Simulation summary

- In2O3 in the amorphous phase, O atom (neighbours In at 2.07 Å (which has 5 O), In at 2.17 Å (6 O), In at 2.24 Å (6 O); 2.66 Å from the defect) at an O vacancy (charge +2; the missing O was bonded to 4 In; nearest metals In at 2.1 Å, In at 2.2 Å, In at 2.3 Å, In at 2.7 Å and In at 3.5 Å), 1 eV broadening, energy scale calibrated to ZnO's measured peak: LAK with a full core hole on r²SCAN geometries (remark: not checked against measurements; a learned potential made the glass; the structure isn't a minimum in HSE06; includes a lasting rearrangement of the glass) O K-edge absorption intensity at the top of peak 1 of 4 (as a cross section) 0.98 Mb, X-ray absorption cross-section σ at the 2nd of 4 O K-edge peaks 0.53 Mb, σ_peak (O K-edge XAS, peak 3 of 4) 0.72 Mb, O K-edge XAS peak cross-section (peak 4 of 4) 0.51 Mb
- isolated Ti⁰–Re⁰ atom pair, lowest electronic state found, relative to the separate atoms: scalar-relativistic r²SCAN (remark: not checked against measurements) pair potential V(r) at r = 0.3 Å 9247.4 eV, pair potential V(r) at r = 0.35 Å 6175.2 eV, pair potential V(r) at r = 0.4 Å 4218.7 eV, pair potential V(r) at r = 0.45 Å 2946.4 eV, pair potential V(r) at r = 0.5 Å 2111.3 eV, pair potential V(r) at r = 0.6 Å 1153.4 eV
- amorphous InGaZnO_x (In/Ga/Zn molar ratio 1/1/4), Ga atom (bonded to 4 O at 1.82 to 1.86 Å), defect-free, quenched sample 3: HSE06 on r²SCAN geometries (remark: such values missed their lab check; a learned potential made the glass) gallium-71 quadrupolar coupling C_Q 6.6 MHz
- Ga1 Rh1 Zr1 in P-62m, no. 189, r2SCAN structure: PBEsol + Boltzmann transport with a constant relaxation time (remark: the same calculation in r2SCAN missed its lab check on Hall coefficients for a constant mean free path; so anisotropic that a polycrystal's value can lie far from the mean) normal Hall coefficient at 295 K (low field along a, negative for n-type conduction) -1.65 ×10⁻¹⁰ m³/C, initial slope dρ_H/dB of the ordinary Hall resistivity at 295 K for B ∥ c (negative if electron-like) -0.023 ×10⁻¹⁰ m³/C, orientation-averaged normal Hall coefficient at 295 K (low field, negative for n-type conduction) -1.10 ×10⁻¹⁰ m³/C